Simulation summary

When the La_{Sr} defect in Al4AgPt3Sr2 (P-4m2, no. 115) (1 of 8 replaced) is calculated with hybrid DFT (HSE06), the energy of substitution is -0.81 eV.
When the I_{Te} defect (site 3 of 5) in W4Se3Te5 (P3m1, no. 156) (1 of 15 replaced) is calculated with SOGGA11 (remark: doubtful: it includes the strain energy of another functional's geometry), the energy of substitution is 1.77 eV.
We ran DFT (r2SCAN) on the I_{Te} defect in Hg3Te2Cl2 (I213, no. 199) (1 of 8 replaced) (remark: doubtful) and found that its energy of substitution is 0.96 eV.
When Sb substituting for Se (site 1 of 2) in Cd4SSe3 (Pmn21) (1 in 12) is calculated with SevenNet-0 (machine-learned potential), the energy of substitution is 1.32 eV.
We ran SevenNet-0 (machine-learned potential) on the Cu_{Pt} defect (site 3 of 3) in Pt5Rh (P4/mmm, no. 123) (1 of 45 replaced) and found that its energy of substitution is -0.09 eV.
We ran rev-vdW-DF2 on Cd substituting for Ti in ε-Ti2N (P42/mnm) (1 in 16) (remark: doubtful: it includes the strain energy of another functional's geometry) and found that its energy of substitution is 3.99 eV.
When Ge substituting for As (site 2 of 2) in Ga3As2Sb (P31m) (1 in 12) is calculated with PET-MAD-S 1.6 (machine-learned potential), the energy of substitution is 0.91 eV.
When the Pt_{Au} defect (14-fold site) in SnAu4Ca3 (R-3m, no. 166) (1 of 16 replaced) is calculated with DFT (r2SCAN), the energy of substitution is -0.13 eV.
When the Pb_{In} defect (site 6 of 6) in In8P3As5 (Cm, no. 8) (1 of 16 replaced) is calculated with DFT (r2SCAN), the energy of substitution is 1.43 eV.
When a substitutional vanadium impurity at the titanium site (5-fold site) in Ti3SiO8 (Cm, no. 8) (1 of 9 replaced) is calculated with DFT (r2SCAN), the energy of substitution is 2.01 eV.
When the As_{Sc} defect in orthorhombic perovskite scandium orthoaluminate (1 of 8 replaced) is calculated with DFT-PBEsol, the energy of substitution is 6.94 eV.
We ran hybrid DFT (HSE06) on the In_{Cu} defect in β-CuCNS (R3m, no. 160) (1 of 8 replaced) and found that its energy of substitution is 1.00 eV.
When the Mg_{Ti} defect in Al4Ni2CoTi (P4/mmm, no. 123) (1 of 4 replaced) is calculated with DFT (r2SCAN), the energy of substitution is 1.16 eV.
When the Pt_{Cu} defect in stannite HgCu2GeS4 (I-42m, no. 121) (1 of 8 replaced) is calculated with DFT-PBEsol, the energy of substitution is 1.47 eV.
We ran DFT (r2SCAN) on the Ag_{Ti} defect in Al2Ti (I41/amd, no. 141) (1 of 8 replaced) and found that its energy of substitution is 1.85 eV.
When Bi substituting for Sn (next to 3 Ge and 1 Sn) in Sn5SiGe6 (P1) (1 in 10) is calculated with DFT (r2SCAN), the energy of substitution is 0.75 eV.